When (cyclopentadienyl)tris(dimethylamido)hafnium adsorbed on a full inhibitor layer of 1,2,4-triazole (bound by triazole → C2H3N3*; 3.8 per nm²), less one molecule per cell, on pristine Ru(0001) (1.57 nm² cell) is calculated with r2SCAN+rVV10 (remark: not checked against measurements), the molecular adsorption energy, E(surface + molecule) − E(surface) − E(molecule) is -1.34 eV.
We ran optB88-vdW//r2SCAN+rVV10 on HfCl4 adsorbed on a full inhibitor layer of trimethoxy(propyl)silane (bound by Si(nPr)(OMe)3 + H* → SiC5H13O2* + CH4O; 2.8 per nm²) on amorphous SiO2 surface with an OH density of 4.1 nm⁻² (1.45 nm² cell) (remark: not checked against measurements; one patch of a glass that a learned potential made; the slab has a lower form) and found that its molecular adsorption energy, E(surface + molecule) − E(surface) − E(molecule) is -1.01 eV.
When MoF6 adsorbed on a full inhibitor layer of aniline (bound by aniline → C6H6N* + ½ H2; 4.5 per nm²) on TiN (100), bare (1.78 nm² cell) is calculated with rev-vdW-DF2//r2SCAN+rVV10 (remark: not checked against measurements; it binds more strongly between the inhibitors; the adsorbed precursor is ionized, so this holds only at about one per cell), the molecular adsorption energy, E(surface + molecule) − E(surface) − E(molecule) is -0.90 eV.
We ran optB88-vdW//r2SCAN+rVV10 on H2 adsorbed on a full inhibitor layer of hexafluoroacetylacetone (enol) (bound by Hhfac + NH2* → C5HO2F6* + NH3; 1.7 per nm²) on a-Si3N4 surface bearing 4.3 NH2 groups and 4.3 NH groups per nm² (1.16 nm² cell) (remark: r2SCAN+rVV10 missed its lab check on layers' densities and losses; one patch of a glass that a learned potential made; the slab has a lower form) and found that its molecular adsorption energy, E(surface + molecule) − E(surface) − E(molecule) is -0.09 eV.
We ran r2SCAN+rVV10 on trichloro(propyl)silane adsorbed on pristine W(110) (1.13 nm² cell) and found that its molecular adsorption energy, E(surface + molecule) − E(surface) − E(molecule) is -1.00 eV.
We ran rev-vdW-DF2//r2SCAN+rVV10 on bis(cyclopentadienyl)dihydridomolybdenum adsorbed on amorphous WO3 with 4.1 OH per nm² (a model of tungsten's native oxide) (1.46 nm² cell) (remark: not checked against measurements; one patch of a glass that a learned potential made) and found that its molecular adsorption energy, E(surface + molecule) − E(surface) − E(molecule) is -1.22 eV.
We ran rev-vdW-DF2//r2SCAN+rVV10 on dicarbonyl(methylcyclopentadienyl)(nitrosyl)molybdenum adsorbed on a full inhibitor layer of aniline (bound by aniline + OH* → C6H6N* + H2O; 4.5 per nm²) on amorphous Al2O3 surface with an OH density of 7.2 nm⁻² (1.11 nm² cell) (remark: not checked against measurements; one patch of a glass that a learned potential made; the slab has a lower form) and found that its molecular adsorption energy, E(surface + molecule) − E(surface) − E(molecule) is -0.53 eV.
We ran r2SCAN+rVV10 on HfCl4 adsorbed on a full inhibitor layer of butanethiol (bound by BuSH + OH* → C4H9S* + H2O; 3.3 per nm²) on amorphous HfO2 with 6.7 OH per nm² (1.19 nm² cell) (remark: not checked against measurements; includes a rearrangement of the surface; one patch of a glass that a learned potential made) and found that its molecular adsorption energy, E(surface + molecule) − E(surface) − E(molecule) is -1.50 eV.
When Mo(CO)6 adsorbed on a full inhibitor layer of hexafluoroacetylacetone (enol) (bound by Hhfac → C5HO2F6* + ½ H2; 2.6 per nm²) on bare Mo(110) (1.54 nm² cell) is calculated with rev-vdW-DF2//r2SCAN+rVV10 (remark: not checked against measurements), the molecular adsorption energy, E(surface + molecule) − E(surface) − E(molecule) is -0.31 eV.
We ran rev-vdW-DF2//r2SCAN+rVV10 on H2 adsorbed on a full inhibitor layer of ethanethiol (bound by EtSH → C2H5S* + ½ H2; 6.1 per nm²) on bare Cu(111) (1.48 nm² cell) (remark: r2SCAN+rVV10 missed its lab check on layers' densities and losses) and found that its molecular adsorption energy, E(surface + molecule) − E(surface) − E(molecule) is -0.04 eV.